crystal & space group & system & theory & lowest optical phonon frequency at Γ (imaginary shown as negative) [cm⁻¹] \\
\hline
nickel monotelluride (NiTe) & R3m & lattice parameters set to PdTe values & r2SCAN meta-GGA & 66.52 \\